Calculated properties

K4ZnAs2 (R-3m), Al on Zn's site, in the growth that favours it most by r2SCAN+rVV10 with HSE06 band edges (remark: further charges may be stable) -> defect formation energy with EF halfway between the VBM and CBM 0.58 eV